Computed values

MEAM (force field) predicts that Fe3CoNi8 in P2/m (+1.5% biaxial strain in the (010) plane) has a strain energy of 4.284 meV per atom and an average of the two in-plane principal stresses (tension taken as positive) of 4.004 GPa. MACE-MPA-0 (machine-learned potential) gives lonsdaleite (carbon) in P6₃/mmc, No. 194 (-2% (0001) biaxial strain) a strain energy of 18.75 meV per atom and an average of the two in-plane principal stresses (tension taken as positive) of -27.20 GPa. DFT-PBEsol predicts that Re₃LaSi₂ in P6/mmm, No. 191 (+1% (0001) biaxial strain) (remark: doubtful) has a strain energy of 3.261 meV per atom. DFT-PBE predicts that Cd2In3GaO8 in R-3m (+0.8% biaxial strain in the (0001) plane) has a strain energy of 0.963 meV per atom and an average of the two in-plane principal stresses (tension taken as positive) of 1.913 GPa. DFT-PBEsol predicts that Ga₂InAlO₆ in P3̄m1, No. 164 ((101̄0)-plane biaxial strain: +1.5%, cell clamped out of plane) (remark: doubtful: it includes the strain energy of another functional's geometry) has a strain energy of 9.264 meV per atom. DFT-PBEsol gives ordered Na₀.₆Li₀.₄F in R3̄m, No. 166 (+4.5% strain along [0001], no Poisson relaxation) a strain energy of 6.195 meV per atom and an axial stress under uniaxial loading (tensile positive) of 4.786 GPa. vdW-DF-cx gives ordered In₀.₄Ga₀.₆Sb in I4̄m2, No. 119 (+0.8% (001) biaxial strain) (remark: doubtful) a strain energy of 0.803 meV per atom. MACE-MPA-0 (machine-learned potential) predicts that Al₂BiScO₆ in R3, No. 146 (-0.8% [0001] uniaxial strain) has a strain energy of 0.421 meV per atom and an axial stress under uniaxial loading (tensile positive) of -1.576 GPa. DFT-PBE predicts that Al₃GaIn₂N₆ in Cm, No. 8 (-1.5% (001) biaxial strain) has a strain energy of 5.466 meV per atom and an average of the two in-plane principal stresses (tension taken as positive) of -4.665 GPa. SevenNet-l3i5 (machine-learned potential) gives HgZnS2 in P3m1 (-1.5% uniaxial strain along [11-20]) a strain energy of 0.808 meV per atom and an axial stress under uniaxial loading (tensile positive) of -0.737 GPa. Stillinger-Weber (force field) gives coloradoite (mercuric telluride) (+0.8% [110] uniaxial strain) a strain energy of 0.272 meV per atom and an axial stress under uniaxial loading (tensile positive) of 0.322 GPa. DFT (LDA) gives cubic sodium tantalum oxide in Pm3̄m, No. 221 (+3% (001) biaxial strain) a strain energy of 33.52 meV per atom and an average of the two in-plane principal stresses (tension taken as positive) of 14.10 GPa. SevenNet-l3i5 (machine-learned potential) predicts that GeZrO4 in P21/m (+2% uniaxial strain along [010], other dimensions held) has a strain energy of 2.815 meV per atom and an axial stress under uniaxial loading (tensile positive) of 3.647 GPa. PET-OMat-S (machine-learned potential) predicts that HfSiO4 in P2 (+4.5% shear strain between [001] and [010]) has a strain energy of 1.947 meV per atom and a shear stress σs of 0.794 GPa. Stillinger-Weber (force field) gives Zn₂Cd₂S₃Se in P3m1, No. 156 (+1.5% (0001) biaxial strain) a strain energy of 4.476 meV per atom and an average of the two in-plane principal stresses (tension taken as positive) of 2.052 GPa. DFT-PBEsol predicts that ScIn₃O₆ in R3, No. 146 (-1.5% (0001) biaxial strain) has a strain energy of 5.851 meV per atom and an average of the two in-plane principal stresses (tension taken as positive) of -4.817 GPa. DFT-PBEsol gives SnPbSc₂O₆ in R3, No. 146 (+2.25% shear deformation between [11̄00] and [112̄0]) a strain energy of 1.281 meV per atom and a shear stress σs of 1.421 GPa. SevenNet-l3i5 (machine-learned potential) predicts that GdRuNiSi2 in I-4m2 (+1.5% uniaxial strain along [001]) has a strain energy of 1.361 meV per atom and an axial stress under uniaxial loading (tensile positive) of 1.791 GPa. CHGNet 0.3.0 (machine-learned potential) gives La2SO6 in C2/c (-0.8% biaxial strain in the (010) plane) a strain energy of 0.589 meV per atom and an average of the two in-plane principal stresses (tension taken as positive) of -0.823 GPa. DFT-PBEsol gives SnPS3 in P21/c (+1.5% biaxial strain in the (001) plane) (remark: doubtful: it includes the strain energy of another functional's geometry) a strain energy of 4.642 meV per atom. rigid-ion Morse (force field) predicts that ZnMg₂O₃ in Immm, No. 71 (+2% (010) biaxial strain) has a strain energy of 7.095 meV per atom and an average of the two in-plane principal stresses (tension taken as positive) of 5.739 GPa. DFT-r2SCAN gives Mo₂W₂GeSi₇ in P4mm, No. 99 ((001)-plane biaxial strain: +2.4%, cell clamped out of plane) (remark: doubtful) a strain energy of 24.35 meV per atom. RPBE predicts that ordered PbS₀.₆Se₀.₄ in R3̄m, No. 166 ((0001)-plane biaxial strain: +4.5%, cell clamped out of plane) has a strain energy of 34.84 meV per atom and an average of the two in-plane principal stresses (tension taken as positive) of 3.899 GPa. DFT (LDA) predicts that sphalerite (zinc(II) sulfide) (+1% [111] uniaxial strain) has a strain energy of 0.542 meV per atom.